Calculated properties

Within r2SCAN+rVV10, an O atom (bonded to 3 Ir of the surface) of reacted RuO4 (split into O3Ru (on Ir) and O (on Ir)) on uncovered (111) face of iridium (at a coverage of 0.98/nm²) (remark: other products may be lower) is found to have a shortest bond length O-Ir (to the surface) of 2.02 Å, a longest bond length O-Ir (to the surface) of 2.07 Å and a height above the adsorbate-free surface's top heavy atom of 1.3 Å.